According to DFT-HSE06, N on O's site in amorphous InGaZnO4 of low density (4.75 g/cm³) (at an O site originally bonded to Ga at 1.86 Å, Zn at 1.96 Å, Zn at 2.00 Å, Zn at 2.07 Å, Fermi level at the conduction band minimum, against ½N2 and ½O2) (remark: a learned potential made the glass; not checked against measurements, and a related check on crystals missed; a single hole may be bound too weakly; one site in one model) has a formation energy of the defect in the 0 charge state of 5.04 eV.
According to HSE06 (relaxed in HSE06), one added water molecule (whole or as two hydroxyls) in amorphous In-Zn oxide (In:Zn = 2:1) (at a site beside a void where it rests at charge 0 as two hydroxyls, with O bonded to Zn at 2.00 Å, In at 2.17 Å, In at 2.56 Å, and O bonded to Zn at 1.93 Å, Zn at 1.98 Å, In at 2.55 Å, Fermi level at the conduction band minimum, against water vapour) (remark: a learned potential made the glass; not checked against measurements, and a related check on crystals missed; without dispersion; one site in one model) has a formation energy of the defect in the 0 charge state of -1.17 eV.
At the optB88-vdW//rev-vdW-DF2 level, Mo((CH3)3CNH2)(NH) adsorbed on Mo/N-terminated β-Mo2N(001) (remark: the same calculation in rev-vdW-DF2 missed its lab check) shows a ΔEf [Mo(s), CH₄(g), NH₃(g), H₂(g) reference] of 1.70 eV.
At the DFT-HSE06 level, the Cl dopant at the O site of amorphous Ga-Zn-O with cation ratio Ga:Zn = 2:1 (at an O site originally bonded to Ga at 1.87 Å, Ga at 1.90 Å, Ga at 1.94 Å, Fermi level at the conduction band minimum, against ½Cl2 and ½O2) (remark: a learned potential made the glass; not checked against measurements; one site in one model) shows a formation energy of the defect in the +1 charge state of 3.04 eV and a formation energy of the defect in the -1 charge state of 3.31 eV.
At the DD-PBE0 level, F on O's site in amorphous In-Ga-Zn oxide (In:Ga:Zn = 4:1:1) (mean over sites, Fermi level at the conduction band minimum, against ½F2 and ½O2) (remark: a learned potential made the glass; not checked against measurements; some sites trap no further electrons) shows a formation energy of the defect in the +1 charge state of -1.01 eV.
According to r²SCAN+rVV10//rev-vdW-DF2, Mo(CO)₃ on (110)-oriented tetragonal MoSi₂ with a mixed Mo/Si terminating layer (remark: the same calculation in rev-vdW-DF2 missed its lab check) has a ΔEf [Mo(s), CH₄(g), H₂O(g), H₂(g) reference] of 4.96 eV.
At the optB88-vdW//rev-vdW-DF2 level, CH2NH2 adsorbed on Si-terminated ZrSi2(021) (axes c < a < b) (remark: the same calculation in rev-vdW-DF2 missed its lab check) shows an E_form (ref. CH₄(g), NH₃(g), H₂(g)) of -0.15 eV.
At the r²SCAN+rVV10//rev-vdW-DF2 level, Ta((CH3)3CN)(HN(CH3)2)(N(CH3)2)2(NH2) adsorbed on N-terminated ε-TaN(10-11) (remark: the same calculation in rev-vdW-DF2 missed its lab check) shows a ΔEf [Ta(s), CH₄(g), NH₃(g), H₂(g) reference] of 3.44 eV.
At the RPBE//rev-vdW-DF2 level, CH₃C(CH₃)N on Al-terminated Al₃Ta(110) (remark: the same calculation in rev-vdW-DF2 missed its lab check) shows an E_form (ref. CH₄(g), NH₃(g), H₂(g)) of 2.61 eV.
According to DFT-r2SCAN, N occupying the oxygen site in amorphous 1:4:1 In-Ga-Zn oxide (at an O site originally bonded to Ga at 1.85 Å, Ga at 1.90 Å, Ga at 2.13 Å, Zn at 2.20 Å, Fermi level at the conduction band minimum, against ½N2 and ½O2) (remark: a learned potential made the glass; not checked against measurements, and a related check on crystals missed; one site in one model; includes a lasting rearrangement of the glass) has a formation energy of the defect in the +1 charge state of 5.22 eV.
According to RPBE//rev-vdW-DF2, Al(C2H5)Cp adsorbed on Al-terminated θ-CuAl2(001) (remark: the same calculation in rev-vdW-DF2 missed its lab check; a bond is so stretched that an adsorbate may be little more than its pieces) has a formation energy E_f with respect to solid aluminum and gaseous CH₄ and H₂ of 8.18 eV.
According to optB88-vdW//rev-vdW-DF2, adsorbed MoO₂(acac) on the molybdenum (110) surface (acac: acetylacetonate) (remark: the same calculation in rev-vdW-DF2 missed its lab check) has a ΔEf [Mo(s), CH₄(g), H₂O(g), H₂(g) reference] of 0.27 eV.
At the rev-vdW-DF2 level, TiCp(NH)Cl adsorbed on N/Ti-terminated TiN(100) (remark: this method missed its lab check) shows an E_form (ref. Ti(s), CH₄(g), HCl(g), NH₃(g), H₂(g)) of 1.01 eV.
At the optB88-vdW//rev-vdW-DF2 level, CH on O/Rh(211) at an O precoverage of 16.9 atoms/nm² (1.07 nm² cell) (remark: the same calculation in rev-vdW-DF2 missed its lab check on clean surfaces; the surface itself rearranges; an adsorbed state may be short-lived; the layer has a lower arrangement that the search missed; may include a further rebuilding of the surface; the layer is metastable) shows a ΔEf [CH₄(g)/H₂(g) reference] of 1.52 eV and an adsorption energy penalty vs. the clean surface (positive = weaker binding) of 0.87 eV.
According to optB88-vdW//rev-vdW-DF2, Al(C₂H₅)₃Cl adsorbed on the Al/Co termination of CoAl(110) (remark: the same calculation in rev-vdW-DF2 missed its lab check) has a ΔEf [Al(s), CH₄(g), HCl(g), H₂(g) reference] of 1.48 eV.
At the RPBE//rev-vdW-DF2 level, CH3C(CH)C(CH2)CH2 adsorbed on Ru(10-15) (remark: the same calculation in rev-vdW-DF2 missed its lab check) shows a ΔEf [CH₄(g)/H₂(g) reference] of 5.86 eV.